{"compound": "Al2BaO6Ti", "space_group": "R32", "method": "DFT-PBEsol", "mean electron effective mass [electron masses]": 1.03}
{"compound": "InAlO3", "space_group": "Imma", "method": "DFT-PBEsol", "mean electron effective mass [electron masses]": 0.27}
{"compound": "AsIn5P4", "space_group": "I-4m2", "system": "-1.5% (001) biaxial strain", "method": "DFT-r2SCAN", "mean electron effective mass [electron masses]": 0.06}
{"compound": "AgCl8CuSc2", "space_group": "P-4", "system": "+3% (110) biaxial strain", "method": "DFT-PBEsol", "mean electron effective mass [electron masses]": 0.94}
{"compound": "CdGeO6PbZn", "space_group": "R3", "system": "cell parameters taken from CdZnSnGeO6", "method": "DFT-PBE", "mean electron effective mass [electron masses]": 0.16}
{"compound": "O3SnZr", "space_group": "P4mm", "method": "DFT (LDA)", "mean electron effective mass [electron masses]": 0.35}
{"compound": "Sn2S3Se", "space_group": "Ima2", "system": "+2% biaxial strain in the (001) plane", "method": "PBE+D3", "mean electron effective mass [electron masses]": 0.39}
{"compound": "InGaN2", "space_group": "R3m", "method": "DFT (LDA)", "remark": "doubtful: the gap is so narrow that the bands may be inverted", "mean electron effective mass [electron masses]": 0.05}
{"compound": "cubic strontium zirconium oxide", "space_group": "Pm-3m", "method": "LAK", "mean electron effective mass [electron masses]": 0.53}
{"compound": "Ga2AlB3N6", "space_group": "Amm2", "method": "PBE+D3(BJ)", "mean electron effective mass [electron masses]": 0.49}
{"compound": "scandium orthoaluminate (ScAlO3)", "space_group": "R32", "system": "cell parameters taken from InAlO3", "method": "PW91", "remark": "doubtful", "mean electron effective mass [electron masses]": 1.21}
{"compound": "AgBr2HMg", "space_group": "P2/m", "method": "PW91", "remark": "doubtful", "mean electron effective mass [electron masses]": 0.42}